r2SCAN predicts that Cu2TeS (No. 160) has an unscreened free-electron (Drude) plasma energy of 5.03 eV, a lowest of the three principal unscreened plasma energies of 4.36 eV, a lowest-energy plasmon of 3.10 eV, a photon-energy span of the clear window above the plasmon of 0.00 eV, a localised surface plasmon Q factor (−ε1/ε2) for 633 nm light of 2.2 and a percentage of solar radiation absorbed by an opaque slab of 32 %. r2SCAN gives Pd2Pt2Au3 (No. 12) a lightness (L*) of 84, an a* of 1, a b* (CIELAB color) of 5 and a CIE 1976 a,b chroma of 5. r2SCAN predicts that Ti3Ta4Nb4 (No. 12) has a volume of 17.8 Å³ per atom. r2SCAN gives ZrCuSn (No. 194) an orbital-resolved DOS at EF for Zr 4d (eV⁻¹ per Zr atom) of 0.71, an orbital-resolved DOS at EF for Cu 3d (eV⁻¹ per Cu atom) of 0.071, an orbital-resolved DOS at EF for Sn 5s (eV⁻¹ per Sn atom) of 0.008 and an orbital-resolved DOS at EF for Sn 5p (eV⁻¹ per Sn atom) of 0.088. r2SCAN gives YPd3Al2 (No. 194) an optical dielectric constant (real part, 633 nm) of -2.2 and an imaginary relative permittivity (2nk) at 633 nm of 7.4. r2SCAN gives Yb2(C2O4)(HPO3)2·4H2O (No. 2) an unsigned on-site spin magnetic moment (Yb, w/ SOC) of 0.88 μ_B and a net spin moment μS from a spin-orbit calculation of 0.92 μB per formula unit. r2SCAN gives Ca3PtIn3Ge2 (No. 189) a calcium electric field gradient (Vzz) of 0.74 ×10²¹ V/m², a η of the EFG at Ca of 0.36, a Ca quadrupolar coupling constant CQ (absolute value) of 0.732 MHz, a highest nuclear quadrupole resonance frequency of calcium of 0.155 MHz, an indium electric field gradient (Vzz) of -9.92 ×10²¹ V/m² and a η of the EFG at In of 0.42. r2SCAN predicts that KSr3(CO3)4 (No. 155) has a potassium electric field gradient (Vzz) of -1.50 ×10²¹ V/m², a η of the EFG at K of 0.00, a K quadrupolar coupling constant CQ (absolute value) of 2.19 MHz, a highest nuclear quadrupole resonance frequency of potassium of 1.10 MHz, a strontium electric field gradient (Vzz) of -2.82 ×10²¹ V/m² and a η of the EFG at Sr of 0.15. r2SCAN gives Na2YMoO4(PO4) (No. 73) a number of electrons in occupied 4d states per Y atom of 1.1, a DOS-weighted average of E − E_VBM over occupied Y 4d states of -2.85 eV, a number of electrons in occupied 4d states per Mo atom of 3.4, a DOS-weighted average of E − E_VBM over occupied Mo 4d states of -3.23 eV, a number of electrons in occupied 3p states per P atom of 1.0 and a DOS-weighted average of E − E_VBM over occupied P 3p states of -4.66 eV. HSE06 predicts that K2Cr2USe6 (No. 12) has a calculated smallest direct band-gap energy Eg,dir of 1.80 eV. r2SCAN predicts that CoNi2Pt3 (No. 65) has a number of electrons in occupied 3d states per Co atom of 7.6, an occupied Co 3d band center relative to the Fermi level of -2.77 eV, a number of electrons in occupied 3d states per Ni atom of 8.7, an occupied Ni 3d band center relative to the Fermi level of -2.10 eV, a number of electrons in occupied 5d states per Pt atom of 9.0 and an occupied Pt 5d band center relative to the Fermi level of -3.76 eV. r²SCAN+rVV10 predicts that NaAg3HfSe4 (No. 215) has a formation enthalpy of -0.76 eV per atom. r2SCAN predicts that ScRh2Sb (P4/mmm) has an ωp of 5.23 eV, a root-mean-square Fermi velocity of 4.90 ×10⁵ m/s, a product of electrical resistivity ρ and carrier mean free path λ of 9.63 ×10⁻¹⁶ Ω m², a lowest plasma frequency ωp of 3.87 eV, a maximum Drude plasma frequency of 7.22 eV and a resistivity–mean free path product along the best axis of 5.58 ×10⁻¹⁶ Ω m². r²SCAN+rVV10 predicts that K6PuBr8 (No. 148) has a formation enthalpy of -1.90 eV per atom. r²SCAN+rVV10 predicts that BaCuAgSb2 (No. 119) has an ε″ (interband, 0.5 eV) of 12, an ε″ (interband, 0.75 eV) of 14, an ε″ (interband, 1 eV) of 14, an ε″ (interband, 1.25 eV) of 23, an ε″ (interband, 1.5 eV) of 19 and an ε″ (interband, 2 eV) of 16. r2SCAN gives La3ZnAl2 (No. 123) a ρλ product along the least favorable axis of 24.4 ×10⁻¹⁶ Ω m².